HSE06-D3//r2SCAN+rVV10 predicts that the HfBr4/β-Si3N4(0001) adsorption system with site densities of 6.0 per nm² for NH2 and 6.0 per nm² for NH (undissociated, 0.67 molecules/nm²) (remark: not checked against measurements) has a ΔE_ads (negative means binding) of -1.64 eV.